Simulation summary

Q: What does r2SCAN+rVV10 give for CaGd2ThAs4 (space group R-3m)?
A: The average volume per atom is 26 A^3/atom.

Q: What does r2SCAN meta-GGA give for monoclinic ZnSi3ON4 (space group Cc, no. 9)?
A: The average volume per atom is 11 A^3/atom.

Q: What does HSE06 hybrid DFT give for orthorhombic Al4SiCN4 (space group Cmc21, no. 36)?
A: The average volume per atom is 10 A^3/atom.

Task: estimate the r2SCAN+rVV10 result for monoclinic BaBi2 (space group P21/c, no. 14) (no spin).
Answer: average volume per atom 40 A^3/atom

Q: What does r2SCAN meta-GGA give for triclinic LiBa4Ge2ON5 (space group P1, no. 1)?
A: The average volume per atom is 18 A^3/atom.

Task: estimate the r2SCAN+rVV10 result for monoclinic PbSbSeSF (space group C2/m, no. 12).
Answer: average volume per atom 24 A^3/atom

Task: estimate the r2SCAN meta-GGA result for CaCeN2 (space group I41/amd).
Answer: average volume per atom 16 A^3/atom

Q: What does r2SCAN meta-GGA give for monoclinic Be3Si2O7 (space group P21, no. 4)?
A: The average volume per atom is 9 A^3/atom.